Tl$_{3}$VSeS$_{3}$ [R3m]
functional: GGA-PBEsol
remark: doubtful
mean electron mass: 1.16 electron masses

hexagonal Y$_{2}$O$_{3}$ (0001) [P$\bar{3}$m1], 11.8-Å-thick slab
functional: GGA-PBE
calculated smallest direct gap: 4.179 eV
lab value: bulk Y2O3 (Ia-3): band gap = 5.6 eV (approximate)

C16 Zr$_{2}$Fe
functional: GGA-PBEsol
density of states within about 0.4 eV of the Fermi level: 1.082 states/eV per atom

Hf$_{3}$CrN$_{4}$ [P4/mmm]
functional: GGA-PBEsol
net moment: 0.33 μB per atom

Ca$_{2}$Mg$_{2}$CdCuS$_{6}$ [P31m]
functional: GGA-PBE
volume: 22.1 Å³ per atom

orthorhombic Sr$_{2}$Si (010), 7.7-Å-thick slab
functional: GGA-PBEsol
calculated band gap: 0.00 eV

AlW2Mo3 [Pm]
functional: EAM (force field)
shear modulus (Hill average): 97.22 GPa
Young's modulus (Hill average): 253.7 GPa
highest zone-centre vibration of the computed cell: 305.4 cm⁻¹
energy of mixing from WMo and AlMo in the P2/m structure: 107.4 meV/atom
Poisson's ratio (Hill average): 0.304
longitudinal speed of sound in a polycrystal: 5.449 km/s

cubic BaSnO$_{3}$ [Pm$\bar{3}$m], Au-for-Ba substitution, 25% Au doping
functional: LAK
calculated widest gap near the Fermi level: 0.913 eV
calculated gap between filled and empty levels: 0.913 eV
lab value: undoped BaSnO3 (perovskite, Pm-3m): band gap = 3.1 eV